First-principles data

Crystal	Symmetry	Case	Functional	Result
CaGe2	P63mc	(0001) surface, ending in Ge over Ge and Ca	r²SCAN	workfunction 4.77 eV
KMo2O2Cl7	C2/c, No. 15	(001) facet, outermost layer Cl, subsurface Cl	r2SCAN+U+rVV10	position of filled surface states above the valence band edge 0.27 eV; isotropic surface stress f (tensile positive) 0.1 N/m